formula & space group & system & functional & remark & result \\
\hline
monoclinic HfO₂ & P2₁/c, #14 & Si-Cu pair (Si_Hf–Cuᵢ), charge +2, spin 1/2, about C1 symmetry, nucleus: O with 1 Cu at 1.92 Å and 3 Hf at 2.13 to 2.17 Å, 1.92 Å from the atom with the most spin & DD-PBE0 on HSE06 geometries & - & a_iso(¹⁷O) -26.9 MHz; ¹⁷O anisotropic HFCC A_aniso (A∥ = A_iso + 2A_aniso) -13.8 MHz; ¹⁷O quadrupole coupling constant -2.84 MHz; Voronoi atomic spin population ρ 0.073 electrons \\
α-Al₂O₃ & - & Ag interstitial, charge 0, spin 1/2, about C3 symmetry, nucleus: O with 4 Al at 1.92 to 2.11 Å and 1 Ag at 2.27 Å, 4.03 Å from the atom with the most spin, mean of 3 alike & r²SCAN on HSE06 geometries & this charge is never the stable one; in a test radical the isotropic part was over 25% off the all-electron value & a_iso(¹⁷O) -7.04 MHz; ¹⁷O anisotropic HFCC A_aniso (A∥ = A_iso + 2A_aniso) -1.24 MHz \\